Within r²SCAN, SrCu₂Zn₂ (I4/mmm) is found to have a real part ε1 of the complex permittivity for 633 nm light of -20 and an imaginary part of the dielectric function at 633 nm of 13.
NiRh5Zn4 (P4/mmm) was studied in r²SCAN, where its real part ε1 of the complex permittivity for 633 nm light equals -3.7 and its imaginary part of the dielectric function at 633 nm equals 17.
Ca₃Zn₃Ga₈ (Immm) was studied in r²SCAN, where its real part ε1 of the complex permittivity for 633 nm light equals -0.72 and its imaginary part of the dielectric function at 633 nm equals 32.
Within r²SCAN, GdNiAl (P-62m) is found to have a real part ε1 of the complex permittivity for 633 nm light of -0.49 and an imaginary part of the dielectric function at 633 nm of 22.
Within r²SCAN, YScPt2Ga2 (P-3m1) is found to have a real part ε1 of the complex permittivity for 633 nm light of -0.63 and an imaginary part of the dielectric function at 633 nm of 9.3.
NiRuZnAl (Pmmm) was studied in r²SCAN, where its real part ε1 of the complex permittivity for 633 nm light equals -0.82 and its imaginary part of the dielectric function at 633 nm equals 20.
Within r²SCAN, BaRh₂In₂ (Fddd) is found to have a real part ε1 of the complex permittivity for 633 nm light of -2.7 and an imaginary part of the dielectric function at 633 nm of 16.
Within r²SCAN, Au2Zn2Al (Pmmn) is found to have a real part ε1 of the complex permittivity for 633 nm light of -19 and an imaginary part of the dielectric function at 633 nm of 10.
Y₃RuRh₂ (P4/mmm) was studied in r²SCAN, where its real part ε1 of the complex permittivity for 633 nm light equals -3.2 and its imaginary part of the dielectric function at 633 nm equals 11.
Within r²SCAN, TaV₃Mn₄ (Pmmm) is found to have a real part ε1 of the complex permittivity for 633 nm light of 6.7 and an imaginary part of the dielectric function at 633 nm of 19.
Within r²SCAN, ZrZn₂ (P6₃/mmc) is found to have a real part ε1 of the complex permittivity for 633 nm light of 0.96 and an imaginary part of the dielectric function at 633 nm of 16.
Within r²SCAN, Ca₂AgAl (P2₁/m) is found to have a real part ε1 of the complex permittivity for 633 nm light of -10 and an imaginary part of the dielectric function at 633 nm of 9.6.
Within r²SCAN, Sr₂CaPt₄Sb₃ (P-4m2) is found to have a real part ε1 of the complex permittivity for 633 nm light of -0.95 and an imaginary part of the dielectric function at 633 nm of 10.
PuNiIr (Imma) was studied in r²SCAN, where its real part ε1 of the complex permittivity for 633 nm light equals -8.7 and its imaginary part of the dielectric function at 633 nm equals 27.
Sc₅NiIn₄ (P4/mmm) was studied in r²SCAN, where its real part ε1 of the complex permittivity for 633 nm light equals 4.8 and its imaginary part of the dielectric function at 633 nm equals 15.
Within r²SCAN, Ca₂PdPt₃ (R-3m) is found to have a real part ε1 of the complex permittivity for 633 nm light of -8.2 and an imaginary part of the dielectric function at 633 nm of 16.
Pt₂Au₂Zn₃ (C2/m) was studied in r²SCAN, where its real part ε1 of the complex permittivity for 633 nm light equals -6.4 and its imaginary part of the dielectric function at 633 nm equals 15.
Sc₅Pt₄Ge₆ (Immm) was studied in r²SCAN, where its real part ε1 of the complex permittivity for 633 nm light equals 11 and its imaginary part of the dielectric function at 633 nm equals 20.
Sr₃Ag₂Ge₃ (Cmcm) was studied in r²SCAN, where its real part ε1 of the complex permittivity for 633 nm light equals 7.3 and its imaginary part of the dielectric function at 633 nm equals 15.
Within r²SCAN, RuIr₂Ga₄ (I4/mmm) is found to have a real part ε1 of the complex permittivity for 633 nm light of 6.2 and an imaginary part of the dielectric function at 633 nm of 29.
YZrNbN₃ (P2₁/m) was studied in r²SCAN, where its real part ε1 of the complex permittivity for 633 nm light equals 4.8 and its imaginary part of the dielectric function at 633 nm equals 8.3.
Y3Bi2As (P-3m1) was studied in r2SCAN+rVV10, where its real part ε1 of the complex permittivity for 633 nm light equals 11 and its imaginary part of the dielectric function at 633 nm equals 13.
Within r²SCAN, NiPt₃Ge₂ (Ibam) is found to have a real part ε1 of the complex permittivity for 633 nm light of -0.57 and an imaginary part of the dielectric function at 633 nm of 20.
Hf3InP (Cmcm) was studied in r²SCAN, where its real part ε1 of the complex permittivity for 633 nm light equals 3.3 and its imaginary part of the dielectric function at 633 nm equals 18.
Zr₃CuC (Cmcm) was studied in r²SCAN, where its real part ε1 of the complex permittivity for 633 nm light equals -5.2 and its imaginary part of the dielectric function at 633 nm equals 14.
Within r²SCAN, BaFeSi₃ (I4mm) is found to have a real part ε1 of the complex permittivity for 633 nm light of 1.5 and an imaginary part of the dielectric function at 633 nm of 15.
Within r²SCAN, BaAu3Si (R3m) is found to have a real part ε1 of the complex permittivity for 633 nm light of -5.2 and an imaginary part of the dielectric function at 633 nm of 12.
TiCoPdZn (P4mm) was studied in r²SCAN, where its real part ε1 of the complex permittivity for 633 nm light equals 6.5 and its imaginary part of the dielectric function at 633 nm equals 25.
Within r²SCAN, Sr₂Y₂Sn₂S (I4/mmm) is found to have a real part ε1 of the complex permittivity for 633 nm light of 4.6 and an imaginary part of the dielectric function at 633 nm of 14.
Ti₄Ir₅Cu (P4/mmm) was studied in r²SCAN, where its real part ε1 of the complex permittivity for 633 nm light equals 15 and its imaginary part of the dielectric function at 633 nm equals 22.
ordered HfGa₁.₅Al₀.₅ (Cmmm) was studied in r²SCAN, where its real part ε1 of the complex permittivity for 633 nm light equals 4.3 and its imaginary part of the dielectric function at 633 nm equals 23.
Within r²SCAN, Sr6RhPt (P-31c) is found to have a real part ε1 of the complex permittivity for 633 nm light of -5.4 and an imaginary part of the dielectric function at 633 nm of 8.5.